Simulation summary

## Cd5S3Se2 (I-4m2)
revTPSS results
remark: doubtful: it includes the strain energy of another functional's geometry
formation energy: -0.55 eV per atom

## LiAgAu2I8 (P-1)
SevenNet-0+D3(BJ) (machine-learned potential) results
shear modulus (Hill average): 4.75 GPa
Young's modulus (Hill average): 13.22 GPa

## W2SSe3 (P3m1)
GFN1-xTB (tight binding) results
volume: 18.3 Å³ per atom

## 8H-ZnS (P63mc), at 2 GPa
DFT (LDA) results
mean electron effective mass: 0.18 electron masses
lab value: ZnS (phase not stated) at ambient pressure: electron mass 0.28 m_e (at Γ)